Calculated properties

With PBEsol ΔSCF on r2SCAN+rVV10 geometries, we obtain for a C atom (in C5H12CuNO; bonded to 3 H and N; 2.8 Å above the adsorbate-free surface's top heavy atom) of the adsorbed product of the step O-H* + Cu(dmap)2 → O-Cu(dmap)* + Hdmap (dmap = 1-dimethylamino-2-propoxo) on (101) surface of α-cristobalite SiO2 with a single-silanol density of 4.9 nm⁻² (areal coverage of 0.61 per square nanometer) (remark: not checked against measurements; the product may have lower forms) a C 1s core-level shift with respect to C bound to 4 H atoms in gaseous CH4 of 1.41 eV.

With rev-vdW-DF2//r2SCAN+rVV10, we obtain for the etch step (*N)SiF3 + H(g) → *NH + SiF3(g) (H• breaking the last Si-N back bond, from the N side; once the site has reacted with 2 HF) on β-Si3N4(0001) with 6.0 F and 6.0 NH per nm² (1.50 nm² cell) (remark: not checked against measurements) an energy of the separated products relative to the separated reactants of -0.06 eV.

Calculations on bond cleavage in SiH4* to yield SiH3* and H* on Ru(10-15) with an acetylacetonate adlayer of 1.8 ligands nm⁻² (1.69 nm² cell, acac: acetylacetonate) with r2SCAN+rVV10//rev-vdW-DF2 (remark: not checked against measurements; an adsorbed state may be short-lived; it may split as it lands) yield a reaction energy for separately adsorbed reactants and products of -0.29 eV.

Calculations on the bcc Mo Σ3(110) twist GB with Mn solute (substitutional at Mo site, 4.75 solute atoms/nm²) with r2SCAN + Landauer transport (remark: this method missed its lab check on pure metals' clean boundaries; the functionals differ widely on the added resistance; what a magnetic solute adds depends strongly on the functional; may not be converged) yield an added area-specific resistance vs. the undoped boundary of 0.213 fΩ m², a RA product of 0.973 fΩ m², an electron reflection coefficient R (mean) of 53.0 % and a conductance per area from the Landauer formula of 0.5445 ×10¹⁵ S/m².

Calculations on Ca at the Cu(111)/Ru(0001) coincidence interface (0.72 nm² of interface per solute atom, supercell with 13:12 surface cells, rotation angle 16.1°, in-plane strains in Ru of -2.7% and -2.7%) with r2SCAN (remark: not checked against measurements; an idealized interface, with no sites tried inside the Ru; the conductor would break within itself first) yield a free-surface segregation energy of a solute from a substitutional site in bulk Cu to the Cu fracture surface (negative if bound) of -2.43 eV.

With HSE06 + one-dimensional multiphonon theory, we obtain for Al-site Bi in α-Al2O3 (net spin moment: 1 μB for charge +1, 0 μB for charge 0) (remark: such values missed their lab check badly, and real capture can be far faster) a σp (direct multiphonon, 300 K, q = 0) of 2.8e-20 cm², a σp (direct multiphonon, 150 K, q = 0) of 1.4e-20 cm², a σp (direct multiphonon, 450 K, q = 0) of 8.7e-20 cm², a hole trapping coefficient at 300 K via direct multiphonon emission, trap charge state 0 prior to capture of 2.3e-13 cm³/s and a thermal activation energy of σp near 300 K, hole capture by the defect in charge state 0 of 0.05 eV.

Calculations on the vapor-phase ligand metathesis of SiH3N(CH3)2 with SiCl(CH3)3 giving SiH2ClN(CH3)2 and SiH(CH3)3 with PW6B95-D3(BJ)//ωB97X-D3(BJ) (remark: not checked against measurements) yield a ΔrH(298 K) of 0.1 kJ mol⁻¹.

With r2SCAN+rVV10, we obtain for the ligand transfer F* + AlCl(CH3)2 → CH3* + AlFCl(CH3), which hands CH3 to a top Zn atom (originally bonded to 5 F; already with 1 CH3 in place of as many F) on (110)-oriented ZnF2 surface (simulation cell with a 1.65 nm² cross-section parallel to the surface) (remark: not checked against measurements) an adsorption energy of the reactant in the initial state, negative when bound of -2.22 eV and a reaction energy with products still adsorbed, relative to the separated reactants of -1.31 eV.

With HSE06 (relaxed in HSE06), we obtain for hydrogen interstitial in low-density a-InGaZnO4 with a density of 4.75 g cm⁻³ (structure 2, 168 atoms per cell, EF = EC, μ = ½E(H2)) (remark: a learned potential made the glass; the activation energy is too high, to judge by measurements) an E_f + Em (lowest formation energy, long-range migration barrier), q = +1 of 0.68 eV.

With r2SCAN, we obtain for Hf-site Ti adjacent to Hf-site In in m-HfO2 (charge state -1) a net Bader charge of one hafnium atom located 4.3 Å from the centre of the defect of 2.64 e.

Calculations on Si-N cleavage by F⁻(aq) + NH4⁺(aq) in Si(NHSiH3)2(NH2)-NH2 (SiN cluster model) (3 extra explicit H2O, [preassociated etchant] = 1 M, associative mechanism) with ωB97M-V/SMD//B3LYP-D4 (remark: this method missed its lab check; ωB97M-V's Si-N barriers are far below those from measured etch rates) yield a gas-phase electronic contribution to ΔG‡ at 25 °C of -36.3 kJ mol⁻¹, an implicit solvation contribution to the free energy barrier at 25 °C of 14.8 kJ mol⁻¹, a zero-point energy contribution to the Gibbs free energy of activation at 25 °C of 10.3 kJ mol⁻¹, a thermal enthalpy component of the free energy barrier at 25 °C of 0.5 kJ mol⁻¹ and a −TΔS contribution to ΔG‡ at 25 °C of 52.9 kJ mol⁻¹.

Calculations on an ordered monolayer of the phosphonic acid C8H19O3P (R-PO(OH)2 → RPO3* + H2, R = octyl) on bare Ta(110) substrate (coverage 4.35 molecules nm⁻², 1 per surface cell) with BEEF-vdW on rev-vdW-DF2 geometries (remark: this kind of calculation missed its lab check; such changes were mostly too negative) yield a work function change upon coating of -2.06 eV.

Calculations on gaseous HfCl(NMe2)2 (name: chlorobis(dimethylamido)hafnium) with G0W0@ωB97X-D3(BJ)//ωB97X-D3(BJ) (remark: not checked against measurements) yield a negative of the energy of occupied level 13 relative to vacuum, counted from the highest, degenerate levels grouped of 15.6 eV, a negative of the energy of occupied level 14 relative to vacuum, counted from the highest, degenerate levels grouped of 15.7 eV, a negative of the energy of occupied level 15 relative to vacuum, counted from the highest, degenerate levels grouped of 16.2 eV, a negative of the energy of occupied level 16 relative to vacuum, counted from the highest, degenerate levels grouped of 20.1 eV, a negative of the energy of occupied level 17 relative to vacuum, counted from the highest, degenerate levels grouped of 23.1 eV and a negative of the energy of occupied level 18 relative to vacuum, counted from the highest, degenerate levels grouped of 23.7 eV.

With r2SCAN ΔSCF on r2SCAN+rVV10 geometries, we obtain for an F atom (bonded to Si of the surface; 1.4 Å below the adsorbate-free surface's top heavy atom) of reacted SF4 (split into F2S (with no bond to the surface) and 2 × F (on Si)) on Si(100)-(2×1), with one Cl on each dimer atom (coverage 0.85 per nm²) (remark: not checked against measurements; other products may be lower) a core-level F 1s binding-energy shift relative to F bonded to S in gaseous SF4, a mean over 4 such atoms of -2.37 eV, a F 1s CLS, initial-state component, relative to F bonded to S in SF4(g), 4-atom mean of -0.10 eV and a CLS_FS of F 1s with respect to F bonded to S in gaseous SF4, a mean over 4 such atoms of -2.27 eV.

Calculations on an extra Rh atom in borophosphosilicate glass with three B and two P to 14 Si (charge +2, Fermi level at mid-gap, mean over cells' lowest sites) with HSE06 on r2SCAN geometries (remark: not checked against measurements; the glass is a bond-switching model) yield an E_sol vs. isolated Rh atom of -0.14 eV.

With TASK on r2SCAN geometries, we obtain for BAs (space group F-43m) doped with S to 2.3×10²¹ cm⁻³ (6.25% substitution of As) (periodic dopants in charge state q = 0, undoped lattice parameters from r2SCAN, w/o SOC) (remark: not checked against measurements; the Fermi level is uncertain) a Fermi level relative to the conduction band minimum of 0.441 eV.

Calculations on a Si atom (bonded to 1 O at 1.63 Å, 1 S at 1.99 Å and 2 Ge at 2.45 to 2.46 Å; bonded to the added S; 0.1 Å into the Si0.75Ge0.25 from the Si0.75Ge0.25/SiO2 interface at the channel's lower face) at a Si dangling bond (backed by two Ge and one O) with added S (charge 0; spin moment 1 μB; 0.8 Å into the amorphous SiO2 from the Si0.75Ge0.25/SiO2 interface at the channel's lower face) in a stack of HfO2/SiO2 on (001) Si0.75Ge0.25 coherently strained to silicon with PBEsol ΔSCF on HSE06 geometries (remark: atoms' shifts narrowly missed their lab check; one small model of the interface; the alloy is an ordered stand-in; includes a move of the unpaired electrons, which photoemission may not show; the frozen core made Si's shifts 12% too large in test molecules) yield a core-hole screening term in the silicon 2p photoemission shift from the mean line inside the Si0.75Ge0.25 before the defect is introduced of 0.13 eV.

Calculations on the band of the Al-N stretch of NH2 bonded to Al (one mode per cell) at the reacting site after the step N-H* + Hf(NEtMe)4 → N-Hf(NEtMe)3* + HNEtMe on AlN(10-10), with one NH2 on each top Al and one H on each top N (0.9 nm² cell) with rev-vdW-DF2 (remark: the product may have lower forms) yield an ω_harm of 702 cm⁻¹.

Calculations on the reaction Si-O + H2S → Si-SH + H-O of one molecule with one Si-O bond in BPSG with an atomic ratio B:P:Si = 3:2:14 (modeled as Si28B6P4O75) (single site chosen for low TS energy, bond length: 1.66 Å, attacked Si coordination: 4 O, leaving O coordination: 1 P + 1 Si, bond angle at that O: 123°) with PBE0-D3(BJ) on r2SCAN+rVV10 geometries (remark: the same calculation in r2SCAN+rVV10 missed its lab check on reaction energies; the glass is a bond-switching model; other bonds change too; includes a lasting rearrangement of the glass) yield a ΔE_rxn (vs. free molecule + empty glass, negative = favourable) of 0.03 eV.

With HSE06, we obtain for O-site N adjacent to O-site N in monoclinic ZrO2 (charge +3, spin 1/2, on the O site with 3 Zr at a mean 2.09 Å and the O site with 3 Zr at a mean 2.09 Å, about C1 symmetry, nucleus: O with 4 Zr at 2.05 to 2.34 Å, 3.64 Å from the atom with the most spin) a ¹⁷O principal hyperfine coupling constant (smallest in magnitude) of -1.99 MHz, a ¹⁷O A-tensor eigenvalue of intermediate magnitude of -2.26 MHz, a largest-magnitude principal value of the ¹⁷O hyperfine tensor of -7.59 MHz and a core-polarization contribution to the ¹⁷O isotropic hyperfine coupling constant of 1.39 MHz.

Calculations on Na diffusion by exchange with a vacancy in RhAl (#221) (Rh-site substitutional–vacancy pair, vacancy also on the Rh site) with optB86b-vdW on r2SCAN geometries (remark: not checked against measurements) yield a solute–vacancy binding enthalpy at 0 K (positive when the pair is bound) of 0.13 eV.

Calculations on the O-for-As substitution at a threefold As bonded to three Ga, close to the HfO2-on-GaAs(110) interface (interface 2: lower (110) face of GaAs abutting HfO2, 1.1 Å into GaAs) with HSE06 (remark: one site in one model) yield a M_tot (spin) for charge state -1 of 1 Bohr magnetons, a d(O–Ga), shortest bond of the O atom, q = -1 of 1.908 Å, an IAO atomic charge of O for the defect in charge state -1 of -0.76 e and a largest local magnetic moment by Hirshfeld analysis, on Ga, charge state -1 of 0.44 Bohr magnetons.

Calculations on Si-site Au in zinc-blende SiGe (chemically ordered alloy, most stable configuration at every charge state) with r2SCAN (remark: the spin is unsure; not checked against measurements) yield a P_min (q = 0), lowest principal value of the elastic dipole tensor Pij (P > 0 for expansion) of -3.7 eV, an intermediate principal elastic dipole component, charge 0 (sign convention: positive = expansive) of 1.8 eV and a maximum eigenvalue of the elastic dipole tensor Pij for q = 0 (positive = expansive) of 10.2 eV.

Calculations on Al(C2H5)2(hfac) adsorbed on Al/Cu-terminated η2-CuAl(001) (axes b < c < a) (hfac: hexafluoroacetylacetonate) with detailed balance with unit sticking on rev-vdW-DF2 (remark: this method missed its lab check on binding energies) yield a base-10 logarithm of the desorption rate constant in s⁻¹ at 200 °C of -10.0, a base-10 logarithm of the desorption rate constant in s⁻¹ at 300 °C of -4.7 and a base-10 logarithm of the desorption rate constant in s⁻¹ at 400 °C of -1.1.

With LAK on r2SCAN geometries, we obtain for an O atom (bonded to 1 In, 2 Ga and 1 Zn at 1.89 to 2.16 Å) in In-Ga-Zn oxide (amorphous, 1:2:1 metal atomic ratio) (undefected host, quenched structure no. 7) (remark: such values missed their lab check; a learned potential made the glass) a ¹⁷O quadrupole coupling constant (C_Q) of 2.11 MHz.

With r2SCAN, we obtain for a Zn atom (bonded to 5 O; 3.97 Å from the defect) at interstitial H (charge +1; as a hydroxyl; nearest metals Zn at 2.3 Å, Zn at 2.3 Å, In at 2.5 Å, In at 2.6 Å and In at 2.7 Å) in amorphous In-Zn mixed oxide with a molar In-to-Zn ratio of 5:1 (remark: such values missed their lab check; a learned potential made the glass) a ⁶⁷Zn quadrupolar coupling constant C_Q of -20.6 MHz and a quadrupolar asymmetry of 0.25.

Calculations on N-site C adjacent to N-site C in Si2N2O (#36) (charge -1, spin 1/2, about C1 symmetry, nucleus: C with 3 Si at 1.75 to 1.76 Å, part of the defect, 2.82 Å from the atom with the most spin) with PBEsol on HSE06 geometries yield an A_iso(¹³C) of 50.7 MHz, a ¹³C anisotropic hyperfine parameter b (A∥ = a + 2b) of 21.7 MHz and a Voronoi spin population of the atom of 0.253 electrons.

With PBEsol on r2SCAN+rVV10 geometries, we obtain for a free-standing (110) film of 10 cation layers cut from zinc blende (F-43m) GaN (4.5 × 4.5 × 4.5 Å cell setting, 2×2 lateral supercell, uptake of 3 HF per 57 Å² of each surface) (remark: not checked against measurements) a γ_surf (mean of both faces, relative to the crystal and free HF at 0 K) of -0.1 J/m2, a ΔE vs. bulk WZ (P63mc) + free HF at 0 K of -4.6 meV per cation, a relative energy of the parent bulk structure with respect to wurtzite (P63mc) of 11.9 meV per cation and a total-energy change on adsorption per HF added to the pristine slab (negative if stabilizing) of -2.420 eV.

With LAK ΔSCF on r2SCAN geometries, we obtain for the O atom (of those within 4 Å) whose 1s level changes most at an O vacancy holding one H (charge -1; with two electrons trapped on metals) in In-Ga-Zn oxide (amorphous, 1:4:1 metal atomic ratio) (remark: not checked against measurements; a learned potential made the glass; without the cell's charged background, about 0.2 eV higher per unit of positive charge; some sites may ionize in a larger cell; some sites include a lasting rearrangement of the glass; most sites are probably less stable than at charge +1) a ΔEB(O 1s) relative to the O average in the defect-free film (mean of 26 sites) of -0.35 eV, a shift in O 1s core-electron binding energy (ΔCEBE) from the O average of the film without defects, minimum of 26 sites of -1.24 eV, an O 1s binding energy minus its mean over O atoms in the defect-free film, highest of 26 sites of 0.93 eV, an average O 1s binding energy of the 5 sites bonded to 2 Ga and 1 Zn minus the average for O in the defect-free film of -0.42 eV, a site-averaged O 1s CLS in 3-fold gallium coordination (4 sites, site BE minus mean O BE in the defect-free film) of 0.08 eV and an average O 1s binding energy of the 6 sites bonded to 1 In and 2 Ga minus the average for O in the defect-free film of -0.47 eV.

Calculations on randomly distributed substitutional In on Si sites in CoSi2 (#225) (defect-to-lattice-site ratio 2.9:100, corresponding to 4% of the silicon positions) with PBEsol yield a Fermi-level DOS per atom of 0.37 states/(eV atom).

Calculations on the gas-phase ligand exchange TiHCl3 + SiH4 → TiH2Cl2 + SiH3Cl with transition-state theory with Eckart tunneling on PW6B95-D3(BJ)//ωB97X-D3(BJ) (remark: not checked against measurements) yield a log10 of the bimolecular rate constant in cm³/(molecule·s) at 100 °C (high-pressure limit) of -25.9, a log10 of the bimolecular rate constant in cm³/(molecule·s) at 200 °C (high-pressure limit) of -23.3, a log10 of the bimolecular rate constant in cm³/(molecule·s) at 300 °C (high-pressure limit) of -21.6 and a log10 of the bimolecular rate constant in cm³/(molecule·s) at 400 °C (high-pressure limit) of -20.3.

With HSE06 on r2SCAN geometries, we obtain for a Zn atom (bonded to 4 O; 3.57 Å from the defect) at interstitial H (charge -1; as H on metal; nearest metals In at 1.8 Å, In at 2.2 Å, Ga at 3.0 Å, Zn at 3.6 Å and In at 3.7 Å) in In-Ga-Zn oxide (amorphous, 3:2:1 metal atomic ratio) (remark: such values missed their lab check; a learned potential made the glass; usually not the lowest form at this charge; includes a lasting rearrangement of the glass) a ⁶⁷Zn quadrupolar coupling constant C_Q of 21.1 MHz.